Calculated properties

When Li2SnSe3 (P6322) is calculated with r²SCAN+rVV10, the volumetric mass density is 5.08 g/cm³, the energy relative to competing phases is 88 meV/atom, the atomisation energy per atom is 3.33 eV/atom and the density of states at the Fermi level is 0.11 per eV per atom. Experiment gives Li2SnSe3 (monoclinic) a density of 4.078 g/cm³ (single crystal, calculated from X-ray cell). When SrPt3Si2 (P6/mmm) is calculated with DFT-r2SCAN, the magnetic moment is 0.00 Bohr magnetons per atom. We ran DFT-r2SCAN on BaPuO3 (Pnma) and found that its calculated direct band gap is 0.78 eV. We ran r²SCAN+U on K2NiO3 (Cmcm) and found that its formation enthalpy is -1.21 eV/atom. We ran DFT-r2SCAN on Mn2Fe6S11 (C2) and found that its calculated band-gap energy is 0.78 eV. We ran DFT-r2SCAN on Li2Cu3Al (P4/mmm) and found that its volumetric mass density is 5.12 g/cm³, its energy relative to competing phases is 90 meV/atom, its atomisation energy per atom is 3.13 eV/atom and its density of states at the Fermi level is 0.27 per eV per atom. When LuScO3 (Cmcm) is calculated with DFT-HSE06, the calculated direct band gap is 4.32 eV and the volumetric mass density is 7.71 g/cm³. When CuGe4P3 (C222_1) is calculated with DFT-r2SCAN, the magnetic moment is 0.00 Bohr magnetons per atom. We ran DFT-r2SCAN on RhSe (P63/mmc) and found that its formation enthalpy is -0.30 eV/atom. When Rb2Te5 (C2/m) is calculated with DFT-r2SCAN, the volumetric mass density is 4.74 g/cm³, the energy relative to competing phases is -20 meV/atom and the atomisation energy per atom is 2.48 eV/atom. We ran DFT-r2SCAN on LuTaON2 (Pnma) and found that its magnetic moment is 0.00 Bohr magnetons per atom. When rock salt CsF (Fm-3m) is calculated with G0W0 with spin-orbit coupling, the calculated band-gap energy is 9.04 eV. Experimentally, it has a band gap of 9.8 eV (single crystal, direct). When NiMnO(SO4) (C2/c) is calculated with r²SCAN+U, the maximum local magnetic moment is 4.16 μ_B, the μ_0M is 0.00 T and the lowest energy among non-FM spin configurations, referenced to FM is -22.1 meV per magnetic atom. We ran r²SCAN+D4 on HgIBr (Pnma) and found that its average volume per atom is 37.1 Å3/atom. When TcAlSi (P4/nmm) (temperature: 1200) is calculated with PET-MAD, by classical dynamics at 300 K, the linear CTE at 300 K (MD, universal potential) is 10.0 ppm/°C. When Fe5Ti3O12 (P1) is calculated with r²SCAN+U, the formation enthalpy is -2.35 eV/atom. We ran PBEsol, harmonic on BaHf(BO3)2 (R-3) and found that its minimum PBEsol ω_opt at Γ (< 0 if imaginary) is 72 cm⁻¹, its GGA-PBEsol frequency of the top Gamma-point phonon excluding the LO shift is 1248 cm⁻¹, its min ω_ph(q) over cell-doubling q (PBEsol, < 0 if imaginary) is 9 cm⁻¹, its PBEsol minimum phonon frequency ω_min (negative if imaginary, otherwise set to 0) is 0 cm⁻¹, its ω_max (PBEsol phonons) is 1386 cm⁻¹ and its average phonon frequency (PBEsol) is 484 cm⁻¹. When BaV2O4 (P2_1/m) is calculated with DFT-r2SCAN, the average volume per atom is 13.6 Å3/atom. We ran r²SCAN+rVV10 on LiI (Cmcm) and found that its volumetric mass density is 3.75 g/cm³ and its atomisation energy per atom is 2.85 eV/atom. When LiI (Fm-3m) is measured, the density is 4.06 g/cm³ (298 K) and the cohesive energy is 529 kJ/mol, or 2.74 eV per atom (heats of formation). When K2Ca(OH)2Se·6H2O (P4mm) is calculated with r²SCAN+rVV10, the average volume per atom is 9.5 Å3/atom. When Rb3Cu3As2 (R-3m) is calculated with DFT-HSE06, the calculated band-gap energy is 2.07 eV. We ran DFT-r2SCAN on ScNbPd2Sn2 (I-42d) and found that its volumetric mass density is 7.90 g/cm³, its energy relative to competing phases is -13 meV/atom and its atomisation energy per atom is 4.87 eV/atom. When LuScS3 (Fddd) (spin-unpolarized) is calculated with DFT-r2SCAN, the average volume per atom is 22.6 Å3/atom. We ran DFT-r2SCAN on KRuO3 (R-3) and found that its formation enthalpy is -1.35 eV/atom. We ran r²SCAN+rVV10 on TiTa2MoP4 (Pmm2) and found that its volumetric mass density is 8.63 g/cm³, its energy relative to competing phases is 33 meV/atom, its atomisation energy per atom is 6.23 eV/atom and its density of states at the Fermi level is 0.12 per eV per atom. We ran linear response in PBEsol on L21 Ru2TiAl and found that its electron-phonon coupling parameter λ_el-ph is 0.49. We ran DFT-r2SCAN on MnRe2O8 (P-3m1) and found that its magnetic moment is 0.00 Bohr magnetons per atom. When Cs2NaP7 (Cm) is calculated with HSEsol, the calculated direct band gap is 2.74 eV, the volumetric mass density is 2.17 g/cm³ and the energy relative to competing phases is 73 meV/atom. We ran DFT-PBE on KMnAs (P4/nmm) and found that its volumetric mass density is 3.78 g/cm³ and its atomisation energy per atom is 2.96 eV/atom. When LuInO3 (R3c) is calculated with DFT-HSE06, the average volume per atom is 13.2 Å3/atom. When ZnIBr (Pna2_1) is calculated with HSEsol, the magnetic moment is 0.00 Bohr magnetons per atom. We ran DFT-PBE on Fe3SnC (Pm-3m) and found that its volumetric mass density is 8.76 g/cm³, its energy relative to competing phases is 51 meV/atom, its atomisation energy per atom is 5.10 eV/atom and its density of states at the Fermi level is 0.70 per eV per atom.